First-principles data

Ag2MgGeTe4 [I-42m] was studied in r2SCAN+rVV10, where its rms displacement at 298 K (Ag, c) equals 0.195 Å, its rms displacement at 298 K (Ag, perpendicular to c) equals 0.195 Å, its rms displacement at 298 K (Mg, c) equals 0.172 Å, its rms displacement at 298 K (Mg, perpendicular to c) equals 0.148 Å, its rms displacement at 298 K (Ge, c) equals 0.119 Å and its rms displacement at 298 K (Ge, perpendicular to c) equals 0.123 Å.

Positive charge carriers (holes) in HoIrSi₃ [I4mm, #107] was studied in HSE06 hybrid DFT, where its highest power factor over relaxation time (300 K) equals 0.097 ×10¹⁰ W/(m K² s), its highest power factor over relaxation time (600 K) equals 0.36 ×10¹⁰ W/(m K² s) and its highest power factor over relaxation time (900 K) equals 0.52 ×10¹⁰ W/(m K² s).

ordered inverse spinel Zn₂SnO₄ [P4₁22, #91] was studied in r2SCAN meta-GGA, where its mean phonon frequency (Zn) equals 179 cm-1, its mean phonon frequency (Sn) equals 212 cm-1 and its mean phonon frequency (O) equals 447 cm-1.

Within r2SCAN meta-GGA, Li₂(OH)I [Pnma, #62] is found to have a highest polar longitudinal frequency of 3700 cm-1.

Within r2SCAN + SOC, negative charge carriers (e⁻) in Sr₃AlSb₃ [Cmce, #64] (remark: The undoped crystal's own electrons and holes change the coefficient by 10 μV/K or more up to 10¹⁹ per cm³ at 900 K, and the second set's often at heavier doping and lower temperature too. Those values hang on the gap, and on giving electrons and holes the same relaxation time. r2SCAN usually makes a gap too narrow. HSE06 gives these bands a gap of 0.83 eV) is found to have a Seebeck coefficient at 900 K (doping 1e+18 per cm³) of -216 μV/K, a Seebeck coefficient at 900 K (doping 1e+19 per cm³) of -378 μV/K, a Seebeck coefficient at 900 K (doping 1e+20 per cm³) of -216 μV/K and a Seebeck coefficient at 900 K (doping 1e+21 per cm³) of -78 μV/K.

AgCuCdSiTe₄ [I4̄, #82] was studied in r2SCAN meta-GGA, where its Frohlich mass (hole) equals 0.40 m_e and its Frohlich mass (electron) equals 0.091 m_e.

K₃V₃O₈ [P3̄m1, #164] was studied in r2SCAN+U (remark: has imaginary modes), where its most imaginary phonon frequency equals -19 cm-1, its highest phonon frequency equals 1005 cm-1 and its highest longitudinal phonon frequency at gamma equals 1000 cm-1.

Within r2SCAN meta-GGA, V₅Te₄ [C2/m, #12] is found to have a rms displacement along one axis at 0 K (V) of 0.043 Å and a rms displacement along one axis at 0 K (Te) of 0.036 Å.

AgZnPdF₆ [C2/c, #15] was studied in r2SCAN meta-GGA, where its rms displacement at 298 K (Pd, a) equals 0.101 Å, its rms displacement at 298 K (Pd, b) equals 0.098 Å, its rms displacement at 298 K (Pd, c) equals 0.123 Å, its rms displacement at 298 K (F, a) equals 0.140 Å, its rms displacement at 298 K (F, b) equals 0.136 Å and its rms displacement at 298 K (F, c) equals 0.154 Å.

Within r2SCAN meta-GGA, K₃Lu(PO₄)₂ [P2₁/m, #11] (calculated at 300 K) is found to have a frequency below which heat is carried in 100 nm grains (50%) of 48 cm-1 and a frequency below which heat is carried in 100 nm grains (90%) of 258 cm-1.

Negative charge carriers (e⁻) in Ca₆ZrO₈ [Fm3̄m, #225] was studied in HSE06 + SOC, where its Seebeck coefficient at 900 K (doping 1e+18 per cm³) equals -703 μV/K, its Seebeck coefficient at 900 K (doping 1e+19 per cm³) equals -504 μV/K, its Seebeck coefficient at 900 K (doping 1e+20 per cm³) equals -309 μV/K and its Seebeck coefficient at 900 K (doping 1e+21 per cm³) equals -132 μV/K.

Within r2SCAN meta-GGA, quadruple perovskite SrCu₃Sn₄O₁₂ (calculated at 600 K) is found to have a lattice thermal conductivity of 6.2 W/(m K), an isotopically pure lattice thermal conductivity of 6.7 W/(m K), a lattice thermal conductivity in 100 nm grains of 4.6 W/(m K), a lattice thermal diffusivity of 1.8 mm²/s, an isochoric heat capacity of 3.39 MJ/(m³ K) and a heat capacity weighted anharmonic linewidth percent of frequency of 2.4.